DFT results

Calculations on the reaction O-ZnMe* + H2O → O-Zn(OH)* + CH4 (co-reactant's ligand exchange; following O-H* + ZnMe2 → O-ZnMe* + CH4; the grafted Zn is bonded to one O and one OH of the surface) on hydroxylated bixbyite In2O3(111) surface with a bridging OH density of 3.4 nm⁻² (lateral cell area of 1.78 nm²) with r²SCAN+rVV10 yield a Bader charge of the reacting Zn atom at the transition state of 1.23 e, a Bader charge of the reacting C atom at the transition state of -0.44 e, a Bader charge of the reacting O atom at the transition state of -1.22 e and a Bader charge of the reacting H atom at the transition state of 0.41 e.
With r²SCAN+rVV10, we obtain for the reaction O-ZnMe* + O3 → O-Zn(OOOMe)* (oxidant's insertion; following O-H* + ZnMe2 → O-ZnMe* + CH4; the grafted Zn is bonded to one O of the surface) on α-cristobalite SiO2(101) with 4.9 Q3 silanols (single Si-OH) per nm² (lateral cell area of 1.63 nm²) a Bader charge of the reacting Zn atom at the transition state of 1.34 e and a Bader charge of the reacting C atom at the transition state of -0.11 e.
Calculations on the ligand transfer F* + BI3 → I* + BFI2, which hands I to a top Zn atom (originally bonded to 4 F and 1 O) on F-terminated wurtzite ZnO(10-10) with 11.9 F/nm² (A = 1.34 nm² per surface cell) with r²SCAN+rVV10 (remark: the surface is metastable, as it has a lower form) yield a Bader charge of the reacting Zn atom at the transition state of 1.42 e, a Bader charge of the reacting F atom at the transition state of -0.88 e, a Bader charge of the reacting B atom at the transition state of 1.27 e and a Bader charge of the reacting I atom at the transition state of -0.33 e.